DFT results

| compound | space group | case | expt. | method | remark | result |
|---|---|---|---|---|---|---|
| GaAlN₂ | Cm | neutral vacant N site (VN) (site 3 of 6), 24-atom simulation cell, with respect to the elemental phases | - | GGA-PBEsol | - | defect formation enthalpy ΔH_f 5.25 eV |
| InGaAl₂O₆ | Cm | - | - | GGA-PBEsol | - | formation enthalpy -2.41 eV per atom |
| Fe | Fm3̄m | - | Fe (Im-3m): Poisson's ratio = 0.3 (polycrystalline average), longitudinal speed of sound = 5960 m/s, transverse speed of sound = 3.23 km/s (293 K, isotropic solid); Fe (phase not stated): Debye temperature = 470 K (low-temperature limit, approximate) | GGA-PBEsol | doubtful | Poisson's ratio (Voigt–Reuss–Hill average) 0.259; longitudinal wave velocity of the polycrystalline aggregate 7.748 km/s; transverse elastic wave velocity in the polycrystal 4.416 km/s; θ_D from elastic constants 681.8 K |
| magnetite (Fe₃O₄) | Fd3̄m | Co incorporated on the Fe sublattice (CoFe) (4-fold site), substituted fraction x = 1/12 | - | GGA-PBEsol | - | near-Fermi-level density of states (DOS, window half-width ≈ 0.4 eV) 0.605 states/eV per atom; spin polarisation of the electronic states near the Fermi level -39.77 %; net spin magnetization integrated over the cell 16.27 Bohr magnetons; largest on-site spin moment 3.417 Bohr magnetons |